Calculated properties

Formula  Space group  Functional  DOS at EF [per eV per atom]
Y6SnAs2Te3  C2/m  r2SCAN+rVV10  0.34